Computed values

Formula; Space group; System; Theory; Remark; me* [mₑ]
rhombohedral KLiBi2O6; R3; -; PBE; doubtful: the gap is so narrow that the bands may be inverted; 0.91
monoclinic In2ScAlO6; Cm; -3% axial strain along [100] at fixed cross-section; PBE; -; 0.31
orthorhombic GeSi2O6; C222; +3% axial strain along [010] at fixed cross-section; PBE; -; 0.53
monoclinic Cd3HgZn2S6; Cm; uniaxial strain ∥ [100]: +2.4%; RPBE; -; 0.14